Calculated properties

1. the reaction AlCl3* → AlCl2* + Cl* on Al-terminated RuAl(100) precovered with 13.0 F per nm², 1.07 nm² cell: r2SCAN+rVV10//rev-vdW-DF2 (remark: the same calculation in rev-vdW-DF2 missed its lab check on clean surfaces' barriers; the barrier may be too high, as the path starts above the reactants' lowest state; the saddle has no imaginary mode on a rigid slab; the surface itself rearranges; the layer rearranges into a higher form than its reference, and a lower one may exist; any barrier to entering the layer is left out) ETS − E(gas-phase reactant) -1.54 eV
2. the reaction CH3OH* → CH3O* + H* on Mo(321) precovered with 6.3 Br per nm², 1.11 nm² cell: RPBE//rev-vdW-DF2 (remark: any barrier to entering the layer is left out) ETS − E(gas-phase reactant) 0.54 eV
3. the reaction N2H4* → 2 NH2* on Rh(211) precovered with 1.7 (MeCp) per nm², 1.78 nm² cell: RPBE//rev-vdW-DF2 (remark: the layer has a lower arrangement that the search missed; any barrier to entering the layer is left out) ETS − E(gas-phase reactant) -0.16 eV
4. Ir(CH2CHCH2)3* → Ir(CH2CHCH2)2(CH2CCH2)* + H* on Ir(211) already carrying 7.7 × 10¹⁴ CO/cm², lateral cell area: 1.82 nm²: optB88-vdW//rev-vdW-DF2 (remark: the same calculation in rev-vdW-DF2 missed its lab check on clean surfaces' barriers; any barrier to entering the layer is left out) ETS − E(gas-phase reactant) -1.56 eV
5. the reaction Al(N(CH3)2)3* → Al(N(CH3)2)2* + N(CH3)2* on Al/Ni-terminated NiAl(110) precovered with 2.4 Me-amd per nm², 1.64 nm² cell, Me-amd: N,N'-dimethylacetamidinate: RPBE//rev-vdW-DF2 (remark: the saddle has no imaginary mode on a rigid slab; any barrier to entering the layer is left out) ETS − E(gas-phase reactant) 3.64 eV
6. reaction Ru(CH2CHCHCH2)(PhEt)* → Ru(cyclo[C(CHCH3)CHCHCHCHCH])(CH2CHCHCH2)* + H* on Ru(0001) precovered with 7.5 NH per nm², 1.59 nm² cell, PhEt: ethylbenzene: RPBE//rev-vdW-DF2 (remark: the layer has a lower arrangement that the search missed) ETS − E(gas-phase reactant) 2.73 eV, change in transition-state energy from the clean surface, with both energies relative to the gas 2.58 eV
7. reaction Co(tmeda)Cl2* → Co(CH3N(CH2)CH2CH2N(CH3)CH3)Cl2* + H* on Si-terminated CoSi2(111) precovered with 2.7 N(CH3)2 per nm², 1.49 nm² cell, tmeda: tetramethylethylenediamine: r2SCAN+rVV10//rev-vdW-DF2 (remark: the same calculation in rev-vdW-DF2 missed its lab check on clean surfaces' barriers; further bonds break past the saddle) ETS − E(gas-phase reactant) 0.35 eV
8. bond cleavage in SiH2I2* giving SiHI2* + H* on Si-terminated C54-TiSi2(111) after preadsorption of 15.4 F atoms nm⁻², lateral cell area: 1.36 nm²: rev-vdW-DF2 (remark: this method missed its lab check on clean surfaces' barriers; the layer has a lower arrangement that the search missed; the surface itself rearranges; counts from the reactant's rearranged layer; the top may be too high, as its layer is in a higher form than the reactant's; may include a further rebuilding of the surface) ETS − E(gas-phase reactant) 0.77 eV
9. reaction AlH2(dmap)* → AlH(dmap)* + H* on Al/Cu-terminated θ-CuAl2(101), dmap: 1-dimethylamino-2-propoxide: r2SCAN+rVV10//rev-vdW-DF2 (remark: the same calculation in rev-vdW-DF2 missed its lab check; the path may not begin at the reactant's pose) ETS − E(gas-phase reactant) -1.91 eV
10. Cl loss from adsorbed SiH3Cl to give SiH3* and Cl* on the Ni/Si termination of NiSi(111) after preadsorption of 8.6 CO/nm², lateral cell area: 1.16 nm²: optB88-vdW//rev-vdW-DF2 (remark: the same calculation in rev-vdW-DF2 missed its lab check on clean surfaces' barriers; the barrier may be too high, as the path starts above the reactants' lowest state; the surface itself rearranges; the layer rearranges into a higher form than its reference, and a lower one may exist) ETS − E(gas-phase reactant) 1.55 eV
11. RhF6* → RhF5* + F* elementary reaction on Si-terminated MnP-type RhSi ((011) facet, axes b < a < c) with an I precoverage of 7.6 per nm², lateral cell area: 1.58 nm²: rev-vdW-DF2 (remark: this method missed its lab check on clean surfaces' barriers; the layer rearranges into a higher form than its reference, and a lower one may exist; any barrier to entering the layer is left out) ETS − E(gas-phase reactant) -4.19 eV
12. Cl transfer to the surface (TaCl5* → TaCl4* + Cl*) on the Al-terminated Al3Ta(110) slab with a preadsorbed H layer of 17.2 atoms nm⁻², lateral cell area: 1.4 nm²: rev-vdW-DF2 (remark: this method missed its lab check on clean surfaces' barriers; the surface itself rearranges; the search may have missed a lower arrangement of the layer; may include a further rebuilding of the surface; any barrier to entering the layer is left out) ETS − E(gas-phase reactant) -1.49 eV